r²SCAN predicts that orthorhombic LiTiO(PO4) (space group #62) has an energy gain on self-trapping of an excess electron of 0.80 eV, an electron polaron level depth (E_CBM − ε_pol) of 1.74 eV and a depth of the small electron polaron state localised on titanium of 1.74 eV. r²SCAN predicts that scheelite-type BaMoO4 (space group I41/a) has an energy gain on self-trapping of an excess electron of 0.87 eV, an electron polaron level depth (E_CBM − ε_pol) of 2.00 eV and a depth of the small electron polaron state localised on molybdenum of 2.00 eV. r²SCAN predicts that orthorhombic KVO2(OH)2 (space group #43) has an energy gain on self-trapping of an excess electron of 1.40 eV, an electron polaron level depth (E_CBM − ε_pol) of 3.49 eV and a depth of the small electron polaron state localised on vanadium of 3.49 eV. r²SCAN gives orthorhombic Na2MoO4 (space group #62) an energy gain on self-trapping of an excess electron of 0.97 eV, an electron polaron level depth (E_CBM − ε_pol) of 2.14 eV and a depth of the small electron polaron state localised on molybdenum of 2.14 eV. r²SCAN predicts that NaLuTiO4 (space group Pnma) has an energy gain on self-trapping of an excess electron of 1.07 eV, an electron polaron level depth (E_CBM − ε_pol) of 2.29 eV and a depth of the small electron polaron state localised on titanium of 2.29 eV. r2SCAN+rVV10 gives TlBiO2 (space group P2/c) (remark: no self-trapped carrier was found) an energy gain on self-trapping of an excess electron of 0.00 eV. r²SCAN gives orthorhombic ZrMo2O8 an energy gain on self-trapping of an excess electron of 0.44 eV, an electron polaron level depth (E_CBM − ε_pol) of 1.56 eV and a depth of the small electron polaron state localised on molybdenum of 1.56 eV. r²SCAN gives hexagonal Ba3SrTa2O9 (space group #176) an energy gain on self-trapping of an excess electron of 0.79 eV, an electron polaron level depth (E_CBM − ε_pol) of 2.02 eV and a depth of the small electron polaron state localised on tantalum of 2.02 eV.